1. TiTa in #11: r2SCAN states at the Fermi level per eV per atom of its element (Ti 3d) 1.07, states at the Fermi level per eV per atom of its element (Ta 5d) 0.84
2. LaNiSn3 in #107: r2SCAN states at the Fermi level per eV per atom of its element (La 5d) 0.28, states at the Fermi level per eV per atom of its element (La 4f) 0.11, states at the Fermi level per eV per atom of its element (Ni 3d) 0.21, states at the Fermi level per eV per atom of its element (Sn 5s) 0.044, states at the Fermi level per eV per atom of its element (Sn 5p) 0.17